With HISS, we obtain for O-site vacancy in amorphous quaternary In–Ga–Zn–O, In:Ga:Zn = 3:1:2 (remark: a learned potential made the glass; not checked against measurements; some of its traps are shallow in r2SCAN, and may ionise in a larger cell) a standard deviation over samples of the +2/0 transition level, between each charge's most stable site of 0.19 eV.
With HSE06, we obtain for H interstitial in amorphous In-Ga-Zn-O (In:Ga:Zn = 10:1:1) (remark: a learned potential made the glass; not checked against measurements; the RPA puts such levels lower in energy) a s.d. across samples of the charge transition level (CTL) for +1/-1 (each charge at its own lowest-energy site, hydride-only data for charge -1) of 0.11 eV.
With HSE06, we obtain for an O vacancy in amorphous InGaZnO4 (cooled at 270 K/ps) (remark: a learned potential made the glass; not checked against measurements; the RPA puts such levels lower in energy) a standard deviation over samples of the +2/0 transition level, between each charge's most stable site of 0.21 eV.
With r²SCAN, we obtain for H interstitial in amorphous In-Ga-Zn-O (In:Ga:Zn = 1:1:4) (remark: a learned potential made the glass; not checked against measurements; the RPA puts such levels lower in energy) a s.d. across samples of the charge transition level (CTL) for +1/-1 (each charge at its own lowest-energy site, hydride-only data for charge -1) of 0.16 eV.
Calculations on oxygen vacancy (V_O) in amorphous indium zinc oxide with In:Zn = 1:1 with DD-PBE0 (remark: a learned potential made the glass; not checked against measurements; some of its traps are shallow in r2SCAN, and may ionise in a larger cell) yield a standard deviation over samples of the +2/0 transition level, between each charge's most stable site of 0.12 eV.
Calculations on an O vacancy in amorphous In-Zn oxide (In:Zn = 1:3) with r²SCAN (remark: a learned potential made the glass; not checked against measurements; the RPA puts such levels lower in energy; some of its traps are shallow in r2SCAN, and may ionise in a larger cell) yield a standard deviation over samples of the +2/0 transition level, between each charge's most stable site of 0.19 eV.
Calculations on interstitial H in amorphous In-Ga-Zn oxide (In:Ga:Zn = 3:1:1) with DD-PBE0 (remark: a learned potential made the glass; not checked against measurements) yield a s.d. across samples of the charge transition level (CTL) for +1/-1 (each charge at its own lowest-energy site, hydride-only data for charge -1) of 0.10 eV.
With HISS, we obtain for O-site vacancy in amorphous quaternary In–Ga–Zn–O, In:Ga:Zn = 3:2:1 (remark: a learned potential made the glass; not checked against measurements) a standard deviation over samples of the +2/0 transition level, between each charge's most stable site of 0.18 eV.